When atomic O adsorbed on fluorinated wurtzite ZnO(10-10), with 11.9 F per nm² (coverage 0.75 per nm²) is calculated with r²SCAN+rVV10 (remark: the surface is metastable, as it has a lower form; a bond of the surface opens), the adsorbate charge state from Bader charge analysis (net charge, electron gain negative) is -0.71 e, the ΔE_vac on adsorption is -0.08 eV and the absolute value of the Hirshfeld magnetic moment on the adsorbate is 0.00 Bohr magnetons.

We ran rev-vdW-DF2 on atomic N surface species on the Al-terminated (100) face of RuAl and found that its sum of net atomic Bader charges over the adsorbate is -2.19 e, its ΔΦ upon adsorption (1 adsorbate per 1.07 nm²) is 0.26 eV and its highest harmonic vibrational frequency of the adsorbate is 422 cm^-1.

We ran rev-vdW-DF2 on SiH3SiH2 adsorbed on Ru(0001) already carrying 11.8 Si adatoms per square nanometre (periodic surface cell of 1.02 square nanometres) (remark: the surface itself rearranges; the layer rearranges into a lower form than its reference) and found that its sum of net atomic Bader charges over the adsorbate is 0.14 e, its work function shift upon adsorption is -0.21 eV and its highest harmonic vibrational frequency of the adsorbate is 2160 cm^-1.

We ran rev-vdW-DF2 on Al(CH3CH(CH2)CH3)(acac) adsorbed on Al/Ir-terminated IrAl(110) (acac: acetylacetonate) and found that its sum of net atomic Bader charges over the adsorbate is -0.48 e, its ΔΦ upon adsorption (1 adsorbate per 1.79 nm²) is -0.50 eV and its highest harmonic vibrational frequency of the adsorbate is 3030 cm^-1.

When N(CH3)2-precovered Mo(110) (4.5 N(CH3)2 per nm²) with adsorbed SiH3 (periodic surface cell of 1.12 square nanometres) is calculated with rev-vdW-DF2 (remark: the layer rearranges into a higher form than its reference, and a lower one may exist), the sum of net atomic Bader charges over the adsorbate is -0.57 e, the work function shift upon adsorption is 0.10 eV and the highest harmonic vibrational frequency of the adsorbate is 2043 cm^-1.

When Al(CH3)Cl(ads) on Cu(111) is calculated with rev-vdW-DF2, the sum of net atomic Bader charges over the adsorbate is 0.44 e, the ΔΦ upon adsorption (1 adsorbate per 0.9 nm²) is -0.09 eV and the highest harmonic vibrational frequency of the adsorbate is 3025 cm^-1.

We ran rev-vdW-DF2 on MoNCl bound to the (001) face of β-Mo2N terminated by both molybdenum and nitrogen and found that its sum of net atomic Bader charges over the adsorbate is -0.82 e, its ΔΦ upon adsorption (1 adsorbate per 1.08 nm²) is 0.37 eV and its highest harmonic vibrational frequency of the adsorbate is 799 cm^-1.

We ran rev-vdW-DF2 on atomic N adsorbed on Rh(111) precovered with 5.0 CH3C per nm² (1.01 nm² cell) and found that its sum of net atomic Bader charges over the adsorbate is -0.70 e, its work function shift upon adsorption is 0.04 eV and its highest harmonic vibrational frequency of the adsorbate is 532 cm^-1.

When HF adsorbed on Si-terminated tetragonal MoSi2(112) precovered with 14.5 F per nm² (1.24 nm² cell) is calculated with rev-vdW-DF2 (remark: the surface itself rearranges; an adsorbed state may be short-lived; the layer has a lower arrangement that the search missed; may include a further rebuilding of the surface), the sum of net atomic Bader charges over the adsorbate is 0.01 e, the work function shift upon adsorption is -0.22 eV and the highest harmonic vibrational frequency of the adsorbate is 3745 cm^-1.

We ran r²SCAN+rVV10 on Si(100)-(2×1) with one OH and one H on each dimer (OH all on the same side of the row) and adsorbed CF4 (non-dissociative adsorption, θ = 0.85 nm⁻²) and found that its adsorbate charge state from Bader charge analysis (net charge, electron gain negative) is -0.03 e and its ΔE_vac on adsorption is 0.00 eV.

We ran rev-vdW-DF2 on Al(C2H5)Cp adsorbed on Al/Sc-terminated Al3Sc(111) (remark: some starts fell apart, so it may be short-lived) and found that its sum of net atomic Bader charges over the adsorbate is -0.47 e, its ΔΦ upon adsorption (1 adsorbate per 1.16 nm²) is -0.42 eV and its highest harmonic vibrational frequency of the adsorbate is 3131 cm^-1.

When H2S adsorbed on the α-quartz SiO2(0001) surface bearing 9.7 F atoms per nm² (non-dissociative adsorption, θ = 0.70 nm⁻²) is calculated with r²SCAN+rVV10, the adsorbate charge state from Bader charge analysis (net charge, electron gain negative) is 0.04 e and the ΔE_vac on adsorption is -0.04 eV.